Simulation summary

MACE-MPA-0 (machine-learned potential) predicts that La$_2$SbTe (Imma) has a lowest optical phonon at the zone centre (negative if imaginary) of 50.57 cm⁻¹.
DFT-LDA gives MgZrCoIn (F-43m) a lowest optical phonon at the zone centre (negative if imaginary) of 157.0 cm⁻¹.